{"formula": "Sb2TeBr", "sg": "R-3m", "case": "start: HSE06", "xc": "G0W0 from HSE06 with spin-orbit coupling", "classification margin from one-shot GW [eV]": 0.27, "E_inv (G0W0, negative for inverted bands) [eV]": 0.27}